formula, symmetry, method, density of states within about 0.2 eV of the Fermi level [states/eV per atom]
PtAg4, Im-3m, GGA-PBEsol, 0.266